Simulation summary

the reaction CH3OH* → CH3O* + H* on Mo(110) precovered with 1.1 PhMe per nm², 1.75 nm² cell; optB88-vdW//rev-vdW-DF2 (remark: the same calculation in rev-vdW-DF2 missed its lab check on clean surfaces' barriers); barrier height from the adsorbed reactant to the transition state 0.28 eV; ETS − E(separately adsorbed products) 1.89 eV
the reaction Al(CH3)3Br* → Al(CH3)3* + Br* on Al-terminated D023-ZrAl3(110); r2SCAN+rVV10//rev-vdW-DF2 (remark: the same calculation in rev-vdW-DF2 missed its lab check; only an estimate, as no saddle converged); barrier height from the adsorbed reactant to the transition state 0.10 eV
the reaction Si2Cl6* → 2 SiCl3* on Si-terminated IrSi(011) (axes b < a < c) precovered with 7.6 Cl per nm², 1.57 nm² cell; rev-vdW-DF2 (remark: this method missed its lab check on clean surfaces' barriers; the layer rearranges into a higher form than its reference, and a lower one may exist; only an estimate, as no saddle converged); barrier height from the adsorbed reactant to the transition state 3.32 eV; transition-state energy relative to the gas-phase reactant 2.90 eV
reaction Al(acac)* → Al* + acac* on Al-terminated Ni2Al3(10-11), acac: acetylacetonate; rev-vdW-DF2 (remark: this method missed its lab check); barrier height from the adsorbed reactant to the transition state 0.83 eV